C$_{5}$H$_{16}$Cl$_{2}$O$_{9}$P$_{2}$Zn in P$\bar{1}$
functional: r2SCAN+rVV10
E(VB) − E(VB−1): 0.01 eV

BaNi2S3 in P41212
functional: r²SCAN
electron density-of-states effective mass: 3.9 m_0
CB effective density of states at 300 K: 1.9e+20 per cm³
gap to the next-higher conduction band: 0.03 eV
effective mass of holes: 2.2 m_0
effective hole mass for density of states calculations: 2.1 m_0
N$_{v}$ at 300 K: 7.5e+19 per cm³

Ca$_{3}$Pd$_{5}$Ga$_{2}$ in P4/mbm
functional: r²SCAN
imaginary part of the dielectric constant due to interband transitions at 0.5 eV: 65
imaginary part of the dielectric constant due to interband transitions at 0.75 eV: 51
imaginary part of the dielectric constant due to interband transitions at 1 eV: 45
imaginary part of the dielectric constant due to interband transitions at 1.25 eV: 26
imaginary part of the dielectric constant due to interband transitions at 1.5 eV: 14
imaginary part of the dielectric constant due to interband transitions at 2 eV: 10

Ta$_{3}$MnAl$_{2}$C in Fd$\bar{3}$m
functional: r²SCAN
Ta 5d projected DOS at the Fermi level (states/eV per Ta atom): 0.37
Mn 3d projected DOS at the Fermi level (states/eV per Mn atom): 0.51
Al 3p projected DOS at the Fermi level (states/eV per Al atom): 0.071
C 2p projected DOS at the Fermi level (states/eV per C atom): 0.056

Sc$_{5}$TiAu$_{6}$ in Immm
functional: r²SCAN
average titanium spin moment with its induced spin polarisation included: 2.28 μ_B

GeTaS$_{2}$ in P6$_{3}$/mmc
functional: r²SCAN
average Bader volume per Ge atom: 23.8 Å^3
average Bader volume per Ta atom: 12.8 Å^3
average Bader volume per S atom: 20.8 Å^3

Fe$_{5}$B$_{2}$ in Cmmm
functional: r²SCAN
average Bader volume per Fe atom: 10.7 Å^3
average Bader volume per B atom: 7.3 Å^3

V$_{4}$O$_{5}$(AsO$_{4}$)$_{2}$ in P1
functional: r²SCAN
nearest-neighbour V–O distance: 1.65 Å
nearest-neighbour As–O distance: 1.66 Å